Computed values

At the anisotropic Eliashberg theory in PBEsol level, Li₅GeSi [R3m] shows a critical temperature within the anisotropic Migdal–Eliashberg formalism of 0.0 K.